Calculations on Ru₂GeHf (P4/mmm) with r²SCAN yield a room-temperature resistivity of 31.2 μΩ·cm.

Calculations on chalcopyrite TlCuSe₂ with GGA-PBEsol yield an elastic modulus C44 of 27.36 GPa, a ν_VRH of 0.349, a polycrystalline longitudinal sound velocity of 3.409 km s⁻¹, a speed of sound (shear waves, polycrystal) of 1.641 km s⁻¹ and an elastic-constant Debye temperature TD of 187.5 K.